When Ag1 Au4 Sn1 in #216 is calculated with LDA, the E_form is 0.1 eV atom⁻¹.
When C2H6N4S2 in #14 is calculated with rVV10, the E_form is 0.0 eV atom⁻¹.
We ran RPA@PBEsol on Fe3 Rh1 in #225 (remark: doubtful: it includes the strain energy of another functional's geometry) and found that its E_form is -0.1 eV atom⁻¹.
We ran RPA@r²SCAN on C2 Ga2 Hf1 V3 in #156 and found that its E_form is -0.6 eV atom⁻¹.
We ran r2SCAN on Ge1 N2 Ti3 in #194 and found that its E_form is -1.5 eV atom⁻¹.
When SnSi2 in P3m1 is calculated with WC (remark: doubtful: it includes the strain energy of another functional's geometry), the E_form is 0.1 eV atom⁻¹.
We ran LDA on InAlWSe6 in P-31c (remark: doubtful: it includes the strain energy of another functional's geometry) and found that its E_form is -0.3 eV atom⁻¹.
When ordered Sn0.25Ge0.75O2 in #12 is calculated with r2SCAN, the E_form is -1.8 eV atom⁻¹.
When Co3 Mn5 Ni1 Pt1 in #99 is calculated with PBEsol (remark: doubtful), the E_form is 0.0 eV atom⁻¹.
We ran mBEEF on Cr1 Ni6 Sn1 in #123 (remark: doubtful: it includes the strain energy of another functional's geometry) and found that its E_form is -0.1 eV atom⁻¹.
We ran r2SCAN on Cr4AlGa in Cmmm (remark: doubtful: the reference from which the result counts may be unsound) and found that its E_form is 0.1 eV atom⁻¹.
We ran r2SCAN on Cu3SF8 in C222 and found that its E_form is -1.3 eV atom⁻¹.
We ran N12 on Ag3 Cl8 Cu1 in #166 and found that its E_form is -0.2 eV atom⁻¹.
When Se8 Sr6 Ta1 in #225 is calculated with SevenNet-0 (machine-learned potential), the E_form is -1.8 eV atom⁻¹.
When FeNi2 in Pnma is calculated with MACE-MPA-0 (machine-learned potential), the E_form is -0.1 eV atom⁻¹.
We ran HSE06+D3(BJ) on F1 Hg1 in #139 (remark: doubtful: it includes the strain energy of another functional's geometry) and found that its E_form is -1.2 eV atom⁻¹. Measurements on it find a formation enthalpy of -485 kJ/mol for Hg2F2 (298 K).